Simulation summary

SrBeAsH (space group P3m1)
functional: HSE06
calculated band gap: 2.2 eV

AlNbNi₂ (space group Fm3̄m, cubic)
functional: r2SCAN
shear modulus: 60.8 GPa
Young's modulus: 165 GPa
Poisson ratio: 0.36
density: 7.49 g/cm³
hydrostatic bulk modulus: 199 GPa
universal anisotropy index: 1.5

SnZn₂Y (space group P4/mmm, tetragonal)
functional: r2SCAN
calculated band gap: 0.0 eV

Hf2NiN (space group Cmcm)
functional: r2SCAN
nearest neighbours (Hf–N): 2.18 Å
nearest neighbours (Ni–Ni): 2.39 Å

Y3ZrAg2 (space group P4/mmm)
functional: r2SCAN
remark: metallic, and in good metals electrons carry most of the heat
bulk over shear modulus: 2.14
longitudinal sound speed: 4.09 km/s
transverse sound speed: 2.20 km/s
mean sound speed: 2.45 km/s
Debye temperature: 249 K
minimum lattice thermal conductivity: 0.55 W/(m K)

Al₂Se₂S (space group I4₁md, tetragonal)
functional: HSE06
calculated band gap: 3.5 eV

Zr₄SiC₂P (space group P6̄m2, hexagonal)
functional: r2SCAN
mean Bader charge (Zr): 1.77 e
mean Bader charge (Si): -1.24 e
mean Bader charge (C): -2.14 e
mean Bader charge (P): -1.57 e

Ga₆Mn₂Sc₃ (space group Pnma, orthorhombic)
functional: r2SCAN
resistivity times mean free path along worst axis: 85.4 ×10⁻¹⁶ Ω m²

C₁₁H₆O₄ (space group P1̄, triclinic)
functional: r2SCAN+rVV10 shifted to the HSE06 gap
refractive index at 589 nm (at 36° from b): 1.53
refractive index at 589 nm (at 52° from c): 2.06
refractive index at 589 nm (at 14° from a): 2.19

Zn₅AuCu₄ (space group P4/mmm, tetragonal)
functional: r2SCAN
interband ε2 (3 eV): 12
interband ε2 (5 eV): 4.8

ScMn₂O₅ (space group Pbam, orthorhombic)
functional: r2SCAN+U
distance to the next valence band of its spin: 0.32 eV

Al₂Rh₄NiMg (space group P4/mmm, tetragonal)
functional: r2SCAN
resistivity times mean free path along worst axis: 22.6 ×10⁻¹⁶ Ω m²
spin polarisation of current: 46 %

RbSbP₂O₈ (space group P3̄, trigonal)
functional: r2SCAN
mean Bader basin volume (Rb): 27.8 Å³
mean Bader basin volume (Sb): 8.4 Å³
mean Bader basin volume (P): 2.9 Å³
mean Bader basin volume (O): 16.1 Å³

C18H12F4 (space group P-1)
functional: r2SCAN+rVV10
mean Bader charge (C): 0.11 e
mean Bader charge (H): 0.07 e
mean Bader charge (F): -0.69 e

Rh₂MgY (space group P4/mmm, tetragonal)
functional: r2SCAN
colour CIELAB (L*): 79
colour CIELAB (a*): 0.00
colour CIELAB (b*): 13
colour CIELAB (C*): 13

AuCsS₂ (space group P4/mbm, tetragonal)
functional: r2SCAN + spin-orbit coupling
valence spin splitting: 0.00 meV
valence spin splitting coefficient α: 0.00 eV Å
conduction spin splitting: 0.00 meV
conduction spin splitting coefficient α: 0.00 eV Å

Ag2Au6In (space group C2/m)
functional: r2SCAN
absorption of a small sphere in water (400 to 700 nm): 29 μm²/μm³
absorption of a small sphere in water (700 to 1350 nm): 1.2 μm²/μm³

LiNiPdO4 (space group Imma)
functional: r2SCAN+U
magnetisation: 0.16 T

TaZr₂ScC₄ (space group P2/m, monoclinic)
functional: r2SCAN
field gradient Vzz (Sc): -0.38 ×10²¹ V/m²
field gradient's asymmetry (Sc): 0.79
quadrupole coupling size (Sc): 2.01 MHz
highest NQR line (Sc): 0.402 MHz
field gradient Vzz (Ta): -8.18 ×10²¹ V/m²
field gradient's asymmetry (Ta): 0.61

Zn₂LaBaSi₂ (space group P3̄m1, trigonal)
functional: r2SCAN
calculated band gap: 0.0 eV

CdAgKSe₂ (space group Cmme, orthorhombic)
functional: r2SCAN+rVV10
field gradient Vzz (K): -0.25 ×10²¹ V/m²
field gradient's asymmetry (K): 0.40
quadrupole coupling size (K): 0.360 MHz
highest NQR line (K): 0.185 MHz
field gradient Vzz (Ag): -20.8 ×10²¹ V/m²
field gradient's asymmetry (Ag): 0.33

Cu3OF5 (space group P-1)
functional: r2SCAN
formation energy: -1.5 eV/atom

Mo₂VSi (space group P4₂/mmc, tetragonal)
functional: r2SCAN
colour CIELAB (L*): 82
colour CIELAB (a*): 0.00
colour CIELAB (b*): 3
colour CIELAB (C*): 3

C₇H₁₁CuI₂N₂ (space group C2/m, monoclinic)
functional: r2SCAN + spin-orbit coupling
r2SCAN gap with the coupling: 1.49 eV

NiHfY (space group P4/nmm, tetragonal)
functional: r2SCAN
calculated band gap with spin-orbit coupling: 0.00 eV

Ga₂Zn₂Pt₂Mg (space group R3̄m, rhombohedral)
functional: r2SCAN
plasma frequency: 6.83 eV
rms Fermi velocity: 11.4 ×10⁵ m/s
resistivity times mean free path: 12.7 ×10⁻¹⁶ Ω m²
lowest plasma frequency: 3.50 eV
highest plasma frequency: 7.98 eV
resistivity times mean free path along best axis: 9.48 ×10⁻¹⁶ Ω m²

AmYbO₄ (space group R3̄m, rhombohedral)
functional: HSE06
calculated least direct gap: 1.39 eV

HfBa₂Se₄ (space group I4/mmm, tetragonal)
functional: r2SCAN+rVV10
electron mass (in the ab plane): 0.17 m_e

Ba₄N₂BrCl (space group R3̄m, rhombohedral)
functional: r2SCAN+rVV10
electrons per atom (filled shells, Cl 3p): 5.7
band centre from the valence band top (filled shells, Cl 3p): -4.79 eV

ScYOSe₂ (space group P4/nmm, tetragonal)
functional: r2SCAN
nearest neighbours (Y–O): 2.23 Å
nearest neighbours (Sc–Se): 2.46 Å

K₅Cl₄F (space group I4/mmm, tetragonal)
functional: r2SCAN + spin-orbit coupling
valence spin splitting: 0.00 meV
valence spin splitting coefficient α: 0.00 eV Å
conduction spin splitting: 0.00 meV
conduction spin splitting coefficient α: 0.00 eV Å

In₂Ba₃Sb₄ (space group C2/m, monoclinic)
functional: HSE06
calculated band gap with spin-orbit coupling: 0.00 eV